crystal & space group & case & experiment & method & remark & result \\
\hline
Ba1 Ga2 Se2 Te2 & Cccm & - & - & r²SCAN & - & cell parameter a 6.581 Å; b lattice parameter 11.92 Å; lattice constant c 11.80 Å; density 4.952 g/cm^3; avg. NN distance r$_{NN}$ 2.639 Å \\
C1 Ca2 Ge2 Os2 & C2/m & - & - & r²SCAN & - & cell parameter a 11.08 Å; b lattice parameter 4.137 Å; lattice constant c 7.145 Å; density 8.068 g/cm^3; avg. NN distance r$_{NN}$ 2.276 Å; lattice angle β of the conventional cell 129.1 deg \\
SrZrPd2 & P4/mmm & - & - & r²SCAN & - & cell parameter a 3.451 Å; lattice constant c 7.420 Å; density 7.359 g/cm^3; avg. NN distance r$_{NN}$ 2.955 Å \\
Hg1 Mg1 Se4 Zn2 & P$\bar{4}$m2 & -1.5% equibiaxial strain in (001) & - & HSE06 & - & cell parameter a 4.088 Å; lattice constant c 12.04 Å; density 5.542 g/cm^3; avg. NN distance r$_{NN}$ 2.507 Å; smallest first-neighbour distance of magnesium 2.561 Å; longest Mg bond length in the first coordination shell 2.561 Å \\
T′-lanthanum cuprate & I4/mmm & -1% equibiaxial strain in (001) & unstrained La2CuO4 (Cmce): density = 7.03 g/cm³ (single crystal, annealed in N2); unstrained La2CuO4 (tetragonal K2NiF4 type, I4/mmm): a = 3.778, c = 13.093 Å & r²SCAN & - & cell parameter a 3.951 Å; lattice constant c 12.71 Å; density 6.784 g/cm^3; avg. NN distance r$_{NN}$ 2.197 Å; smallest first-neighbour distance of copper 1.976 Å; longest Cu bond length in the first coordination shell 1.976 Å \\
ordered Mg$_{0.6}$Zn$_{0.4}$O & R$\bar{3}$m & +1.6% equibiaxial strain in (0001) & - & r²SCAN & - & cell parameter a 3.042 Å; lattice constant c 36.23 Å; density 4.869 g/cm^3; avg. NN distance r$_{NN}$ 2.121 Å; smallest first-neighbour distance of oxygen 2.111 Å; longest O bond length in the first coordination shell 2.153 Å \\
Bi1 Mg3 N1 & Pm$\bar{3}$m & - & - & r²SCAN & - & cell parameter a 4.387 Å; density 5.818 g/cm^3; avg. NN distance r$_{NN}$ 2.375 Å \\
ordered Si$_{0.5}$Ge$_{0.5}$S$_{2}$ & I4$_{1}$/a & - & - & r2SCAN+D3(BJ) & - & cell parameter a 4.828 Å; lattice constant c 22.13 Å; density 2.948 g/cm^3; avg. NN distance r$_{NN}$ 2.158 Å \\
ordered Sc$_{0.5}$In$_{0.5}$N & P3m1 & -4.5% strain applied along the [1$\bar{1}$00] axis & - & r²SCAN & - & cell parameter a 3.452 Å; lattice constant c 5.572 Å; density 5.258 g/cm^3; avg. NN distance r$_{NN}$ 2.108 Å; smallest first-neighbour distance of indium 2.145 Å; longest In bond length in the first coordination shell 2.180 Å \\
Ag2 As1 Li1 Se4 & I$\bar{4}$ & - & - & r²SCAN & - & cell parameter a 5.965 Å; lattice constant c 11.32 Å; density 5.058 g/cm^3; avg. NN distance r$_{NN}$ 2.451 Å; average nearest-neighbor distance around Se (CN = 4) 2.545 Å \\
ordered Zr$_{0.5}$Ti$_{0.5}$O$_{2}$ & C2 & -1.5% equibiaxial strain in (001) & unstrained Zr0.5Ti0.5O2 (orthorhombic, Pbcn): density = 5.15 g/cm³ (theoretical density from unit cell) & r²SCAN & - & cell parameter a 5.455 Å; b lattice parameter 5.468 Å; lattice constant c 5.812 Å; density 4.392 g/cm^3; avg. NN distance r$_{NN}$ 1.941 Å; smallest first-neighbour distance of oxygen 1.889 Å \\
Sc$_{2}$Te$_{3}$ (scandium(III) telluride) & R$\bar{3}$ & - & Sc2Te3 (phase not stated): density = 5.29 g/cm³ & r²SCAN & - & cell parameter a 7.188 Å; lattice constant c 20.51 Å; density 5.133 g/cm^3; avg. NN distance r$_{NN}$ 2.912 Å \\
Be2 Hg4 Se5 Te1 & Cm & -3% equibiaxial strain in (001) & - & HSE06 & - & cell parameter a 7.011 Å; b lattice parameter 11.99 Å; lattice constant c 6.968 Å; density 7.615 g/cm^3; avg. NN distance r$_{NN}$ 2.356 Å; smallest first-neighbour distance of tellurium 2.408 Å \\
Cd1 Pb5 Se3 Te3 & P3m1 & - & - & HSE06 & - & cell parameter a 4.428 Å; lattice constant c 21.68 Å; density 7.976 g/cm^3; avg. NN distance r$_{NN}$ 3.098 Å \\
Cd1 I6 Sn2 & C2/m & +1% strain applied along the [100] axis & - & r2SCAN+rVV10 & - & cell parameter a 16.18 Å; b lattice parameter 4.373 Å; lattice constant c 10.34 Å; density 5.199 g/cm^3; avg. NN distance r$_{NN}$ 3.080 Å; smallest first-neighbour distance of cadmium 3.007 Å \\
Au4 Hf1 Zn3 & P4/mmm & - & - & r²SCAN & doubtful & cell parameter a 4.469 Å; lattice constant c 6.685 Å; average distance from the Hf site to its 8 nearest neighbors 2.833 Å \\